DFT results

Within SCAN, PtPd3 (Cmmm) is found to have a calculated E_gap of 0.00 eV.